crystal; symmetry; system; method; remark; result
diffusion of the Si self-interstitial along the coincidence interface of Pnma NiSi(010) with two sheets of graphene; -; supercell with 4:21 surface unit cells, rotation angle 12.6°, in-plane strains in graphene of 2.4% and 1%; r²SCAN+rVV10; "the same calculation in r2SCAN missed its lab check; an idealized interface; the defect's lowest form includes an antisite, and might come apart"; segregation energy relative to the same defect in bulk NiSi (negative = favourable) -2.97 eV
N in place of one Rh atom 4.5 Å below the stepped Rh(211) surface; -; N relaxes off the site; RPBE on rescaled rev-vdW-DF2 geometries; the same calculation in rev-vdW-DF2 missed its lab check on pure metals; substitution energy of N for Rh (N referenced to gas-phase NH3 minus 3/2 H2, Rh to solid Rh) 3.71 eV
monoclinic O2Zr; P2_1/c; Se dopant on an O site, Wyckoff position 4e, coordinated by 3 Zr and 1 O at an average distance of 2.21 Å; r²SCAN; -; "Bader charge on Se for defect charge state q = +6 1.94 e; Bader charge on Se for defect charge state q = +4 0.90 e; Bader charge on Se for defect charge state q = +2 -0.08 e; Bader charge on Se for defect charge state q = 0 -1.03 e; Bader charge on Se for defect charge state q = -2 -1.16 e"
EtI adsorbed on W(110), with half a layer of O in threefold hollows (2×1); -; coverage 0.88 per nm², intact; r²SCAN+rVV10; -; "total Bader charge summed over the adsorbate atoms, net of nuclear charge 0.13 e; ΔΦ_ads -1.06 eV"
Cu; Fm-3m; -; r²SCAN; not checked against measurements; bulk ballistic conductance per unit area along [001] at 300 K 1.11 ×10¹⁵ S/m²
amorphous SiO2 with 4.1 OH per nm²; -; O atom (bonded to C and Hf, and to Si of the surface) of intact adsorbed Hf(OMe)4, coverage 0.69 per nm²; r²SCAN ΔSCF on r²SCAN+rVV10 geometries; "its lab check passed, but had no case like this; one small patch, and a learned potential made the glass; the surface is metastable, as it has a lower form"; "O 1s binding energy (referenced to the vacuum level of the adsorbate-free surface, calibrated to one measured line) 538.02 eV; O 1s binding energy shift relative to the substrate peak -0.19 eV; initial-state part of BE(O 1s) − BE(substrate O 1s) 0.18 eV; final-state component of the O 1s CLS (referenced to the substrate line) -0.37 eV"
N_O in amorphous In-Ga oxide (In:Ga = 3:1); -; 3-fold O site, pre-defect distances 1.81/1.99 Å to Ga and 2.10 Å to In; HSE06; "a learned potential made the glass; not checked against measurements, and a related check on crystals missed; a single hole may be bound too weakly; one site in one model"; "trap depth Ec − Et (+/0) -0.12 eV; trap level Et − Ev (+/0) 2.40 eV"
a-InGaZnO4 model prepared by cooling at 3 K/ps; -; Zn atom (bonded to 4 O at 1.88 to 2.10 Å), melt-quench model no. 4, without defects; HSE06 on r²SCAN geometries; "such values missed their lab check; a learned potential made the glass"; ⁶⁷Zn C_Q 35.5 MHz
bare Ru(0001); -; "reaction Hf(NEtMe)4 → Hf(NEtMe)3* + NEtMe* (Hf(NEtMe)4 = tetrakis(ethylmethylamido)hafnium) at a full inhibitor layer of acetylacetone (enol) (bound by Hacac → C5H7O2* + ½ H2; 2.5 per nm²), 1.57 nm² cell, gas at 10 Pa"; transition-state theory on optB88-vdW//r²SCAN+rVV10; "not checked against measurements; the inhibitors move aside, over an unknown barrier; with estimated vibrations"; log10 of the rate constant from the adsorbed state in s⁻¹ at 250 °C -9.2
ligand-transfer intermediate in the gas-phase reaction WOCl4 + AlH(CH3)2 → WH(O)Cl3 + Al(CH3)2Cl; -; singlet state, after bond formation but before bond cleavage; r²SCAN-D4//ωB97X-D3(BJ) (ωB97X-V for some structures); not checked against measurements; enthalpy relative to the separated reactants at 298 K -99.0 kJ mol⁻¹
B2H6 adsorbed on fluorinated β-Ga2O3(010), with 2.9 terminal F and 8.7 bridging F per nm²; -; coverage 0.73 per nm², intact; r²SCAN+rVV10; the surface is metastable, as it has a lower form; "slab deformation energy 0.15 eV; E_def(adsorbate) 0.05 eV; adsorbate-surface interaction energy E_int at the adsorbed geometry -0.87 eV; nonlocal vdW term of the adsorption energy -0.23 eV"
the reaction SiBr2Cl2* → SiBr2Cl* + Cl* on Si-terminated hexagonal MoSi2(10-11); -; -; RPBE//rev-vdW-DF2; -; ETS − E(gas-phase reactant) 1.29 eV
YAl3N4; Cm; interstitial Co, an ordered alloy, with the pure elements as reservoirs; r²SCAN with HSE06 band edges; "a lower state may be missing; not checked against measurements"; "midgap formation energy 2.07 eV; lowest-formation-energy charge state at midgap 1 e"
B2C2Y; P4/mbm; crystal structure from r2SCAN; PBEsol + Boltzmann transport with a constant mean free path; the same calculation in r2SCAN missed its lab check; "apparent carrier density 1/(e·abs(⟨RH⟩)) at 295 K 2.38 ×10²² cm⁻³; Hall mobility μH at 295 K per nanometer of mean free path 1.79 cm2/V·s"
Cd at the Σ7 (321)[-111] symmetric tilt grain boundary in fcc Al; -; substituting on the most compressed Al site, one solute atom per 1.19 nm²; r²SCAN; this method missed its lab check; ΔE_seg (bulk Al substitutional reference, negative = exothermic segregation) 0.02 eV
iPrOH adsorbed on Si(100)-(2×1), with one NH2 and one H on each dimer, and every NH2 on the same side of the row; -; not dissociated, surface concentration 0.85E14 cm-2; RPBE-D3//r²SCAN+rVV10; not checked against measurements; adsorption energy (negative if bound) -0.61 eV
clean germanium-terminated silicon (001) surface, 2×1; -; reaction GeH4(g) → GeH3* + H* (dissociative adsorption) at the two atoms of one dimer (bare Ge and bare Ge), surface supercell of 2.36 nm²; rev-vdW-DF2//r²SCAN+rVV10; r2SCAN+rVV10 missed its lab check on barriers; "activation energy from the adsorbed state 0.68 eV; ETS relative to separated reactants 0.35 eV; reverse barrier 1.77 eV; overall activation energy, largest rise from any state to a later one 0.68 eV"
gaseous BMe2(OEt); -; -; PBE0-D3(BJ); -; "total dipole moment 1.32 D; highest occupied molecular orbital (HOMO) energy -8.06 eV; computed ε_LUMO − ε_HOMO 7.84 eV; zero-point vibrational energy 390.0 kJ mol⁻¹; standard molar entropy at 298 K 375 J/(mol K); harmonic frequency of the mode with the highest IR intensity 1373 cm-1"
near-interface regular Ga–O bond, a-HfO2 on a-InGaZnO4; -; 1.4 Å into the amorphous InGaZnO4 from interface 1, total charge 0, reaction: among the atoms of Ga-O + H2, a step that breaks Ga-H, Ga-H and O-H and forms Ga-H, Ga-H and O-H; r²SCAN+rVV10; "one path at one site in one model; a more direct path may be much lower; not checked against measurements"; apparent reaction barrier measured from the isolated neutral site and gaseous H2 1.77 eV
the reaction PH3* → PH2* + H* on Si-terminated IrSi(011) (axes b < a < c); -; -; rev-vdW-DF2; not checked against measurements; ΔE of reaction with adsorbates at infinite separation -0.60 eV
LaSi2; I4_1/amd; substitutional C (C_Si) in the off-centre configuration; PBEsol; "not checked against measurements; a host atom left its site as it relaxed"; "relative formation energy of C (most stable site = 0) under extreme La-rich conditions, at which a native defect forms at no energy cost 0.00 eV; relative formation energy of C (most stable site = 0) under extreme Si-rich conditions, at which a native defect forms at no energy cost 0.74 eV; formation energy above that of the most favorable C site, for chemical potentials at the middle of their allowed range 0.01 eV"
CN4Si2; Aea2; Al dopant on a Si site; HSE06; "a lower state may be missing; a further charge may be stable; not checked against measurements"; lowest stable net charge -1 e
Ge–H bond oxidation in GeF3-H by aqueous HO2⁻; -; 3 extra explicit H2O, [etchant] = 1 M, multistep oxidation pathway; PBE0-D3(BJ)/SMD//B3LYP-D4; "this method missed its lab check; ωB97M-V's barriers for Ge and SiGe are far above those from measured etch rates"; "overall free-energy barrier ΔG‡ (25 °C, largest climb from the reactants or any earlier minimum, even an off-pathway one) 103.7 kJ mol⁻¹; per-bond log10 TST rate (rate in s⁻¹) for 1 M etchant at T = 25 °C -5.4"
coordination of the C6H5O7³⁻ ligand to [Cd(H2O)7]²⁺ that forms [Cd(C6H5O7)(H2O)5]⁻ and liberates 2 H2O under aqueous conditions; -; ligand, in any protonation state: citrate; r²SCAN-D4/SMD//B3LYP-D4 with no outer waters; "the same calculation in ωB97M-V/SMD missed its lab check; the method's mean absolute error on like measurements is 8.8 log units"; binding constant expressed as log10 K at 25 °C 16.4
one added water molecule (whole or as two hydroxyls) in amorphous In-Zn oxide (In:Zn = 1:3); -; at a site beside a void where it rests at charge 0 as two hydroxyls, with O bonded to Zn at 2.05 Å, Zn at 2.10 Å, In at 2.15 Å, and O bonded to Zn at 2.04 Å, Zn at 2.08 Å, Zn at 2.10 Å, Fermi level at the conduction band minimum, against water vapour; HSE06; "a learned potential made the glass; not checked against measurements, and a related check on crystals missed; without dispersion; one site in one model"; ΔEf (charge 0) -0.59 eV
the gas-phase dissociation SiH3(nPr) → SiH2(nPr) + H; -; -; PBE0-D3(BJ)//ωB97X-D3(BJ); not checked against measurements; BDE at 0 K 3.72 eV
CH3O adsorbed on the Mo (111) facet; -; -; rev-vdW-DF2; -; "d_min(O–Mo), adsorbate O to surface Mo 2.10 Å; longest C-H bond length in the adsorbate 1.11 Å; C–O bond distance in the adsorbate 1.42 Å"
carbon-depositing step CCC* → C2* + C* on aluminum-terminated Al3Ti(110); -; -; RPBE//rev-vdW-DF2; "the surface itself rearranges; the barrier may be too low, as DFT didn't follow the whole path"; activation energy (Ea) relative to the adsorbed reactant state 2.60 eV
regular Si-Si bond near the SiO2/Si0.5Ge0.5(001) interface with Si0.5Ge0.5 strained to Si; -; 1.4 Å into the Si0.5Ge0.5 from interface 1, at a site bonded to 1 Ge + 1 O + 2 Si; HSE06; "one site in one model; this method missed its lab check"; Fermi contact coupling of 73Ge at the atom carrying the most spin, charge state -1 -149.3 MHz
gas-phase dissociation Zn(allyl)⁺ → Zn⁺ + allyl; -; -; ωB97M-V//ωB97X-D3(BJ); not checked against measurements; dissociation energy at 0 K 2.46 eV
elementary reaction SiH2Cl2* → SiHCl2* + H* on the Si-terminated (111) surface of C54-phase TiSi2 at a preadsorbed Br coverage of 8.8 nm⁻²; -; A = 1.36 nm²; rev-vdW-DF2; "this method missed its lab check on clean surfaces' barriers; the layer has a lower arrangement that the search missed; the surface itself rearranges; counts from the reactant's rearranged layer; the top may be too high, as its layer is in a higher form than the reactant's; the search may have missed a lower arrangement of the layer; may include a further rebuilding of the surface; the layer is metastable"; ETS − E(gas-phase reactant) 1.51 eV
the aqueous cleavage of the Si-N bond of Si(NHSiH3)2F-NHSiH3 (a cluster model of silicon nitride) by HF with H3PO4; -; 3 further explicit waters, etchant at 1 mol/L, its parts already together, associative path; LC-ωPBE-D3(BJ)/SMD//B3LYP-D4; "this method missed its lab check; the change with temperature is unreliable; ωB97M-V's Si-N barriers are far below those from measured etch rates"; "log10 of the Eyring rate constant per bond (s⁻¹) at 80 °C and 1 M preassociated etchant 1.4; log10 of the Eyring rate constant per bond (s⁻¹) at 160 °C and 1 M preassociated etchant 3.8"